DFT results

With r2SCAN+rVV10, we obtain for a free-standing (001) film of 4 cation layers cut from brookite (Pbca) TiO2 (indexed on a 9.2 × 5.4 × 5.1 Å cell, bare) (remark: the same calculation in HSE06 missed its lab check; the k-mesh can miss a band edge) an IE from the bulk valence band edge (two-face mean) of 7.43 eV. With HSE06 on r2SCAN+rVV10 geometries, we obtain for a free-standing (112) film of 8 cation layers cut from tetragonal (P42/nmc) Hf0.5Zr0.5O2 (indexed on a 3.6 × 3.6 × 5.2 Å cell, Hf and Zr in alternate planes, at -3% biaxial strain, bare) (remark: not checked against measurements; the film left that phase as it relaxed, and what it became depends on the search; the k-mesh can miss a band edge) a VBM depth below the mean vacuum level of the two faces of 6.86 eV, a χ (mean of both faces) of 2.32 eV and a calculated band-gap energy (counting any surface states) of 4.54 eV. Calculations on an antipolar Pbca HfO₂ (100) slab in vacuum (6 cation layers) (indices referred to a 10.0 × 5.2 × 5.0 Å cell, in-plane lattice parameters optimized, as-cut areas used, clean surfaces) with HSE06 on r2SCAN+rVV10 geometries (remark: not checked against measurements; the k-mesh can miss a band edge) yield a VBM depth below the mean vacuum level of the two faces of 8.21 eV, a χ (mean of both faces) of 2.85 eV and a calculated band-gap energy (counting any surface states) of 5.36 eV. Calculations on a substrate-free ZrO₂ film with a thickness of 6 cation layers, cut parallel to the (001) plane of the polar Pca21 crystal ([001] polar axis, two-sided HF adsorption, 1 per side per 27 Å² cell, sides defined by the as-cut polarization) with HSE06 on r2SCAN+rVV10 geometries (remark: not checked against measurements; the film left that phase as it relaxed, and what it became depends on the search; sensitive to the arrangement of H; the k-mesh can miss a band edge) yield an ionization energy I at the face with positive polarization charge of 8.28 eV, an ionization energy of the negative polar surface of 8.50 eV, an EA (positive polar face) of 2.83 eV, an electron affinity (negative polarization face) of 3.05 eV and a calculated band-gap energy (counting any surface states) of 5.45 eV. With r2SCAN+rVV10, we obtain for a free-standing (100) film of 2 cation layers cut from body-centred tetragonal (P42/mnm) GaN (indexing cell: 5.5 × 5.5 × 3.2 Å, adsorbates: none) (remark: the same calculation in HSE06 missed its lab check; the k-mesh can miss a band edge) an IE from the bulk valence band edge (two-face mean) of 5.69 eV.